Computed values

HSE06 predicts that an O vacancy with added N near the interface of HfO2/SiO2 on Si(001) (d = 0.1 Å from interface 1 (upper Si(001)/a-SiO2 interface) into amorphous SiO2) (remark: one site in one model) has a total spin magnetization in charge state +1 of 0.00 μ_B, a nearest-neighbor distance of the N atom, to Si, charge state +1 of 1.671 Å and an intrinsic atomic orbital (IAO) partial charge of N in charge state +1 of -1.04 e.

HSE06 on r2SCAN geometries predicts that a Ga atom (bonded to 4 O at 1.81 to 1.90 Å) in amorphous oxide of In and Ga in the atomic ratio 1:5 (melt-quench model no. 5, without defects) (remark: such values missed their lab check; a learned potential made the glass) has a ⁷¹Ga NMR quadrupolar coupling parameter C_Q of -10.4 MHz.

transition-state theory on ωB97M-V//PBE0-D3(BJ) gives the gas-phase reaction GaMe2(NiPr2) → GaHMe2 + iPrN=CMe2 (remark: not checked against measurements) a log10(k∞/s⁻¹) at 200 °C of -2.2, a log10(k∞/s⁻¹) at 300 °C of 0.5 and a log10(k∞/s⁻¹) at 400 °C of 2.5.

rev-vdW-DF2 predicts that an ordered monolayer of the alcohol C10H5F17O (R-OH → RO* + H*, R = 1H,1H,2H,2H-perfluorodecyl, H* on a surface anion) on bare monoclinic ZrO2(001) (1.86 molecules per nm², 1 per cell) (remark: this kind of calculation missed its lab check; the reference surface relaxed to a lower form) has a height of the monolayer's topmost atom above that of the uncoated surface, excluding hydrogen atoms of 7.9 Å.

RPBE predicts that a lone Bi adatom on stepped Ag(111) at the B step (triangular microfacet) has an energy at the lower step edge relative to the terrace of -0.466 eV.

r2SCAN gives an O atom (bonded to 1 In and 3 Zn; 2.58 Å from the defect) at interstitial H (charge -1; as H on metal; nearest metals Zn at 1.7 Å, Zn at 2.0 Å, In at 2.0 Å, In at 2.8 Å and Zn at 3.3 Å) in amorphous oxide of In and Zn in the atomic ratio 1:2 (remark: such values missed their lab check; a learned potential made the glass; it may ionize in a larger cell; usually not the lowest form at this charge; the sign means little, as η is near 1) a ¹⁷O C_Q of -2.87 MHz and a quadrupole asymmetry parameter η of 0.96.

r2SCAN+rVV10 predicts that polar orthorhombic (Pca21) ZrO2 with La on 12.5% of the cation sites and Mo on 6.25% of the cation sites (stress-free, one quasi-random Zr26La4Mo2O64 cell, single domain, axis 1 the long one and 3 along the polarization as counted from fluorite) (remark: not checked against measurements; uncertain, as one strain is very soft) has a d33 of -4.9 pm/V, a d31 of -7.0 pm/V, a d32 of -0.8 pm/V, a d15 of -3.0 pm/V and a d24 of 11.5 pm/V.

r2SCAN+rVV10//rev-vdW-DF2 predicts that the surface reaction HfH(NH2)Cl2_ads → Hf(NH2)Cl2_ads + H_ads on HfN(100), Hf/N termination (remark: the same calculation in rev-vdW-DF2 missed its lab check) has a forward activation barrier from the adsorbed reactant of 1.56 eV.